Simulation summary

cubic perovskite strontium ferrate(IV), +2% biaxial strain parallel to (001) by PET-OMat-S (machine-learned potential) => ΔE vs. the undeformed cell 7.203 meV/atom, avg. in-plane stress (+ = tension) 4.658 GPa
In2Ga2STe5 (Cm), +1.5% biaxial strain in the (100) plane by DFT-r2SCAN => ΔE vs. the undeformed cell 2.581 meV/atom, avg. in-plane stress (+ = tension) 0.861 GPa
hexagonal Sc5Ge3 (P63/mcm), ε_[1-100] = +2.4%, uniaxial by PET-OMAD-S (machine-learned potential) => ΔE vs. the undeformed cell 5.753 meV/atom, σ (uniaxial, tension positive) 3.875 GPa
keatite (silicon(IV) oxide) (P43212), ε = -4.5% along [110], all other strain components zero by non-SCC DFTB (tight binding) => ΔE vs. the undeformed cell 12.30 meV/atom, σ (uniaxial, tension positive) -6.136 GPa
SnPt2S3Se3 (P3m1), -2.4% biaxial strain in the (0001) plane by PET-OMat-S+D3(BJ) (machine-learned potential) (remark: doubtful: it relaxed to a cell whose proportions differ from the given one's by over 8%) => ΔE vs. the undeformed cell 12.92 meV/atom, avg. in-plane stress (+ = tension) -4.334 GPa
tetragonal Al4NiCuRh6 (I4/mmm), +2.4% biaxial strain parallel to (001) by PET-OMat-S (machine-learned potential) => ΔE vs. the undeformed cell 13.20 meV/atom, avg. in-plane stress (+ = tension) 6.561 GPa
tetragonal Mo5Ge3 (I4/mcm), ε_[001] = -1.5%, uniaxial by PET-OMAD-S (machine-learned potential) => ΔE vs. the undeformed cell 3.352 meV/atom, σ (uniaxial, tension positive) -4.919 GPa
CuAl2-type iron distannide, shear strain of +3% between the [100] and [001] directions by PET-OMat-S (machine-learned potential) => ΔE vs. the undeformed cell 2.381 meV/atom, shear component of the stress tensor 1.309 GPa
CdClI (P21/m), +2.4% uniaxial strain along [001] by DFT (LDA) (remark: doubtful: it relaxed to a cell whose proportions differ from the given one's by over 8%) => ΔE vs. the undeformed cell 2.178 meV/atom, σ (uniaxial, tension positive) 1.073 GPa
CdZrF6 (P-31c), -1% biaxial strain in the (0001) plane by PET-MAD-S 1.6 (machine-learned potential) => ΔE vs. the undeformed cell 0.273 meV/atom, avg. in-plane stress (+ = tension) -0.288 GPa
corundum-type In2O3 (R-3c), -3% uniaxial strain along [1-100] by PET-MAD-S 1.6+D3(BJ) (machine-learned potential) => ΔE vs. the undeformed cell 7.414 meV/atom, σ (uniaxial, tension positive) -6.179 GPa
tetragonal HgMgGe2P4 (I-4), ε_[001] = +2.4%, uniaxial by SevenNet-0+D3(BJ) (machine-learned potential) => ΔE vs. the undeformed cell 1.252 meV/atom, σ (uniaxial, tension positive) 0.781 GPa